With PBEsol ΔSCF on r²SCAN+rVV10 geometries, we obtain for an O atom (in C8H19N2OW; bonded to H and W; accepting an H bond from O, donating an H bond to O) of the adsorbed product of the step O-W(NtBu)2(NMe2)* + H2O → O-W(NtBu)2(OH)* + HNMe2 (earlier: W(NtBu)2(NMe2)2 binds at O-H and loses NMe2 as HNMe2) on hydroxylated α-cristobalite SiO2(101) (single silanols, 4.9 OH/nm²) (surface concentration Γ = 0.61 nm⁻²) (remark: its lab check passed, but had no case like this; the product may have lower forms) a binding energy E_b of the oxygen 1s level with respect to the vacuum level of the surface without adsorbates (calibrated to one measured line) of 537.61 eV and an O 1s chemical shift referenced to the substrate's own O 1s line of -0.34 eV.